With r²SCAN+rVV10, we obtain for a free-standing (010) film of 6 cation layers cut from polar orthorhombic (Pca21) ZrO2 (polar axis c, 2×1 cell, bare, doped with 1 Si for Zr per 54 Å² cell, dopants in the second cation layer) (remark: not checked against measurements) a mean doping-induced bond-vector change in cation layer 1 from the dopant-side face of 0.13 Å, a mean doping-induced bond-vector change in cation layer 2 from the dopant-side face of 0.22 Å, a mean doping-induced bond-vector change in cation layer 3 from the dopant-side face of 0.13 Å, a mean doping-induced bond-vector change in cation layer 4 from the dopant-side face of 0.04 Å, a mean doping-induced bond-vector change in cation layer 5 from the dopant-side face of 0.02 Å and a mean doping-induced bond-vector change in cation layer 6 from the dopant-side face of 0.01 Å.